Simulation summary

Formula  System  Functional  Remark  Result
wurtzite AlN with Mg on 12.5% of the cation sites and W on 4.17% of the cation sites  stress-free, one quasi-random Al40Mg6W2N48 cell  r2SCAN  not checked against measurements  lattice parameter a 3.161 Å; c-axis lattice constant 5.003 Å
polar Pca2₁ phase of Hf$_{0.75}$Zr$_{0.25}$O$_2$ with 3.12 cat.% Ba and compensating vacancies on 1.56% of O sites  zero external stress, random alloy modelled by one Hf$_{23}$Zr$_8$BaO$_{63}$ SQS  HSE06  not checked against measurements  lattice parameter a 5.273 Å; b-axis lattice constant 5.044 Å; c-axis lattice constant 5.095 Å
KTaO$_3$ perovskite  film orientation (001), biaxial strain +3%, space group Amm2 (No. 38), pseudocubic frame with a ≤ b  LDA  not checked against measurements  lattice parameter a 4.076 Å; b-axis length 4.076 Å; c lattice parameter 3.901 Å; unit-cell volume per formula unit (V/Z) 64.81 Å3; mean metal–anion–metal bridging angle between octahedra 172.4 deg
rock salt Al0.75Sc0.25N with Zr on 6.25% of the cation sites and compensating vacancies on 2.08% of the cation sites  stress-free, one quasi-random Al32Sc12Zr3N48 cell  LDA  not checked against measurements  lattice parameter a 4.182 Å